Computed values

hydroxylated hexagonal La2O3(0001), with 10.0 OH per nm², O atom (in C3H8AlO2; bonded to C and Al; accepting 2 H bonds from O) of the adsorbed product of the step O-AlMe(OiPr)* + H2O → O-Al(OH)(OiPr)* + CH4 (earlier: AlMe2(OiPr) monomer binds at O-H and loses Me as CH4), coverage 0.83 per nm² / r2SCAN ΔSCF on r2SCAN+rVV10 geometries (remark: its lab check passed, but had no case like this; one of several forms of this termination; the surface is metastable, as it has a lower form; the product may have lower forms; a little less sure, as it converged slowly) / O 1s binding energy (referenced to the vacuum level of the adsorbate-free surface, calibrated to one measured line) 535.17 eV
clean (001) face of HfO2 in the monoclinic phase, surface O atom (bonded to Hf, and to C of the adsorbate; 0.2 Å above the adsorbate-free surface's top heavy atom) beside intact adsorbed hexafluoroacetylacetone (enol), at a coverage of 0.95/nm² / r2SCAN ΔSCF on r2SCAN+rVV10 geometries (remark: its lab check passed, but had no case like this; the surface is metastable, as it has a lower form; at best metastable, as a reacted form is lower; a bond of the surface opens) / O 1s binding energy (referenced to the vacuum level of the adsorbate-free surface, calibrated to one measured line) 537.06 eV / O 1s binding energy shift relative to the substrate peak 1.01 eV / O 1s core-level shift excluding final-state screening, relative to the same line of the substrate 0.18 eV / O 1s core-level shift from the substrate line (final-state part only) 0.83 eV
(101)-oriented α-cristobalite SiO2 with a single-silanol surface concentration of 4.9 × 10¹⁴ cm⁻², surface O atom (bonded to H and Si, and to Mg of the adsorbate; donating an H bond to O; 0.1 Å below the adsorbate-free surface's top heavy atom) beside intact adsorbed bis(N,N'-diisopropylacetamidinato)magnesium, at a coverage of 0.61/nm² / r2SCAN ΔSCF on r2SCAN+rVV10 geometries (remark: its lab check passed, but had no case like this; at best metastable, as a reacted form is lower) / O 1s binding energy (referenced to the vacuum level of the adsorbate-free surface, calibrated to one measured line) 538.66 eV / O 1s binding energy shift relative to the substrate peak 0.68 eV / O 1s core-level shift excluding final-state screening, relative to the same line of the substrate 0.62 eV / O 1s core-level shift from the substrate line (final-state part only) 0.06 eV
amorphous Al2O3 with 7.2 OH per nm², surface O atom (bonded to H and Al, and to Hf of the adsorbate; donating an H bond to N; 0.5 Å below the adsorbate-free surface's top heavy atom) beside intact adsorbed Hf(NEt2)4, coverage 0.45 per nm² / PBEsol ΔSCF on r2SCAN+rVV10 geometries (remark: its lab check passed, but had no case like this; one small patch, and a learned potential made the glass; the surface is metastable, as it has a lower form; at best metastable, as a reacted form is lower) / O 1s binding energy (referenced to the vacuum level of the adsorbate-free surface, calibrated to one measured line) 535.86 eV / O 1s binding energy shift relative to the substrate peak -0.18 eV